We ran Boltzmann equation in the hybrid HSE06 on rock salt baria [Fm-3m] (temperature: 600) and found that its phonon ⟨Γ/ω⟩ at 600 K (HSE06, BTE) is 28.21 %.